Simulation summary

The reaction O-H* + (O)2Si(SiCl3)Cl* → (O)3Si(SiCl3)* + HCl (later ligand exchange; following O-H* + Si2Cl6 → O-Si(SiCl3)Cl2* + HCl and then O-H* + O-Si(SiCl3)Cl2* → (O)2Si(SiCl3)Cl* + HCl; the grafted Si is bonded to two O of the surface; SiCl3 = trichlorosilyl) on OH-covered a-SiO$_{2}$ with 4.1 OH nm⁻² (1.45 nm² cell) was studied in ωB97M-V//r2SCAN+rVV10 (remark: r2SCAN+rVV10 missed its lab check on barriers; may be largely strain; one patch of a glass that a learned potential made), where its activation barrier equals 2.84 eV and its reverse barrier (from the adsorbed products) equals 1.01 eV.

Within RPBE//r2SCAN+rVV10, the reaction AsH3(g) + H* → AsH2* + H2(g) (exchange with a surface group; the two bonds swap partners) at a surface Si atom on Si(110):H (1.25 nm² cell) (remark: not checked against measurements) is found to have an activation barrier (from the adsorbed state) of 2.14 eV, a transition-state energy (relative to the separated reactants) of 2.22 eV, a reverse barrier (from the adsorbed products) of 2.23 eV and an overall barrier (largest rise from any state to a later one, desorption included) of 2.22 eV.